First-principles data

Formula & Space group & System & Method & Remark & Result \\
\hline
IrN2 & P21/c, no. 14 & - & r2SCAN meta-GGA & - & calculated band gap 0.41 eV \\
C4S6 & P21/c, no. 14 & under biaxial strain of -2% in the (010) plane & DD-RSH-CAM & - & calculated Eg^dir 3.285 eV \\
FeCuSi & P63/mmc, no. 194 & - & DFT-LDA & not the ground state & D(E) averaged from about 0.2 eV below to about 0.2 eV above EF 0.648 states/eV per atom; spin polarisation in the vicinity of the Fermi level -22.67 %; maximum site-projected spin moment 1.039 Bohr magnetons \\
RhNi6Ag & P4/mmm & on the lattice of RhNi6Cu & PBEsol+DMFT & - & largest long-lived d-shell local moment in the paramagnetic state 0.323 Bohr magnetons; max. d-shell μ_inst 1.218 Bohr magnetons; m*/m_band 1.922 \\
Al6Si5 & R-3c, no. 167 & +1% strain applied along the [0001] axis & DFT (PBEsol) & - & hole effective mass (harmonic mean over directions) 0.338 m_0; E_strain 0.820 meV per atom; uniaxial stress σ (positive in tension) 1.428 GPa \\
Fe4PtPd3 & P4/mmm, no. 123 & - & r2SCAN meta-GGA & - & D_calc 11.14 g cm⁻³; average nearest-neighbour interatomic distance 2.674 Å; lattice parameter a 2.716 Å; c lattice constant 14.91 Å; avg. NN distance at the Pt site (12 neighbors) 2.690 Å \\
PbS2 & P4/nmm, no. 129 & - & DFT (PBEsol) & - & mean atomic volume 21.6 Å³/atom \\
A15 Mo3Al & Pm-3n & +1% uniaxial strain along [111] & SG4 & - & D(E) averaged from about 0.2 eV below to about 0.2 eV above EF 0.446 states/eV per atom; E_strain 1.266 meV per atom; uniaxial stress σ (positive in tension) 2.865 GPa \\
Mg2BiSbO6 & R-3, no. 148 & - & r2SCAN meta-GGA & - & hole effective mass (harmonic mean over directions) 2.254 m_0; optical transition energy (median) 7.251 eV \\
La6GdSe8 & Fm-3m & - & r2SCAN meta-GGA & - & K0 62 GPa \\
Ba2PdNiSb2 & P-6m2, no. 187 & - & HSE06 hybrid DFT & - & calculated band gap 0.00 eV \\
ordered ZnS0.5Se0.25Te0.25 & Aem2, no. 39 & - & Stillinger-Weber (force field) & - & mean atomic volume 22.9 Å³/atom \\
PdNiSn2 & P4mm & +4.5% biaxial strain in the (001) plane, other dimensions held & PET-OMat-S (machine-learned potential) & - & E_strain 39.50 meV per atom; mean in-plane stress σ∥ (positive = tensile) 6.859 GPa \\
Ru2Co2Ag & I4mm & on the lattice of Ru2Co2Cu & DFT (PBEsol) & - & K0 352 GPa \\
CaNiGa6 & P4/mmm, no. 123 & - & HSE06 hybrid DFT & - & lowest optical-branch frequency at the BZ center (negative for an imaginary mode) 58.82 1/cm \\
Ba2In6Cd & P-3m1, no. 164 & - & HSE06 hybrid DFT & - & calculated band gap 0.00 eV \\